With PBE, we obtain for Ag3 Co3 Sn2 in R3m (nonmagnetic calculation) an average volume per atom of 16.3 Å³ per atom. Calculations on Co2 Ge1 Pt2 Si1 in Pm with PBE yield an average volume per atom of 13.3 Å³ per atom.